Computed values

With rVV10, we obtain for trigonal CaMn2O8 [P-3m1, #164] a formation energy of -1.78 eV per atom.
Calculations on rhombohedral ordered Sn0.6Ge0.4 [R3m, #160] with PET-OMAD-S (machine-learned potential) yield a formation energy of 0.04 eV per atom.
With PBEsol, we obtain for trigonal LaAl2C2 [P-3m1, #164] a formation energy of -0.29 eV per atom.
With SevenNet-0 (machine-learned potential), we obtain for trigonal TaTiN2 [P31m, #157] a formation energy of -1.21 eV per atom.
Calculations on tetragonal Ni6SiGa [P4/mmm, #123] with HSE06 (remark: doubtful) yield a formation energy of -0.40 eV per atom.
Calculations on monoclinic ordered CuScS1.5Te0.5 [C2, #5] with PET-OMat-S (machine-learned potential) yield a formation energy of -1.08 eV per atom.
With PET-MAD-S 1.6 (machine-learned potential), we obtain for YAg3Ge [P4mm] a formation energy of -0.27 eV per atom.
Calculations on tetragonal ScRhPtSn [I-4m2, #119] with PET-MAD-S 1.6 (machine-learned potential) yield a formation energy of -0.93 eV per atom.
With PET-OMAD-S (machine-learned potential), we obtain for monoclinic CsAgH4N2 [Pm, #6] a formation energy of -0.11 eV per atom.
With WC, we obtain for Pt4I3Br5 [P1] (remark: doubtful: it includes the strain energy of another functional's geometry) a formation energy of -0.31 eV per atom.
Calculations on hexagonal Nb2ZnC [P63/mmc, #194] with WC (remark: doubtful: it includes the strain energy of another functional's geometry) yield a formation energy of -0.42 eV per atom.
Calculations on rhombohedral CaNi4O8 [R-3m, #166] with PBEsol yield a formation energy of -1.19 eV per atom.
Calculations on RbK2LuBr6 [R3] with r²SCAN+SOC yield a formation energy of -2.15 eV per atom.
With HSE06, we obtain for rhombohedral Sr3Zn3BiAs2H3 [R3, #146] a formation energy of -0.72 eV per atom.
With TM, we obtain for orthorhombic Cd3Te2Se [Cmc21, #36] a formation energy of -0.39 eV per atom.
Calculations on monoclinic ordered Al0.25Sc0.25In0.5N [P2/m, #10] with r²SCAN yield a formation energy of -0.77 eV per atom.
With r²SCAN, we obtain for monoclinic strontium gallate [P21/m, #11] a formation energy of -2.41 eV per atom.
Calculations on Hf5Au [Cmmm] with PET-MAD-S 1.6 (machine-learned potential) (remark: doubtful: it relaxed to a cell whose proportions differ from the given one's by over 8%) yield a formation energy of -0.15 eV per atom.
With SCAN+rVV10, we obtain for tetragonal Mg4Zn3O7 [I4/mmm, #139] (remark: doubtful: it includes the strain energy of another functional's geometry) a formation energy of -2.46 eV per atom.
Calculations on CsCaBr3 [P4/mbm] with optB88-vdW (remark: doubtful: it includes the strain energy of another functional's geometry) yield a formation energy of -2.36 eV per atom.
With HSE06, we obtain for monoclinic Ta3Nb3As3SbP2 [C2, #5] a formation energy of -0.76 eV per atom.
With rVV10, we obtain for Ta3Se2 [I4/mmm] a formation energy of -0.43 eV per atom.
With r²SCAN, we obtain for monoclinic MgGaScSe2Te2 [C2, #5] a formation energy of -1.03 eV per atom.
With LDA, we obtain for tetragonal RbBa2SbO [P4/mmm, #123] (remark: doubtful: it includes the strain energy of another functional's geometry) a formation energy of -1.57 eV per atom.
Calculations on tetragonal PtCo2Al [I-4m2, #119] with AM05 yield a formation energy of -0.40 eV per atom.
Calculations on cubic YLu3Ni4Sb4 [P-43m, #215] with SCAN+rVV10 (remark: doubtful: it includes the strain energy of another functional's geometry) yield a formation energy of -0.98 eV per atom.
Calculations on tetragonal Au4Ag [I4/mmm, #139] with PBEsol yield a formation energy of -0.02 eV per atom.
Calculations on TiPdNi2Ge2 [P4mm] with SCAN (remark: doubtful: it includes the strain energy of another functional's geometry) yield a formation energy of -0.51 eV per atom.
With HSE06, we obtain for trigonal CdSbAs [P3m1, #156] a formation energy of 0.07 eV per atom.
Calculations on tetragonal ordered NiS0.5Te0.5 [P-4m2, #115] with r²SCAN-L yield a formation energy of -0.28 eV per atom.
With r²SCAN, we obtain for half-Heusler HfCoBi [F-43m, #216] a formation energy of -0.35 eV per atom.
With PBEsol, we obtain for monoclinic Cu2AgAu [P2/m, #10] a formation energy of 0.06 eV per atom.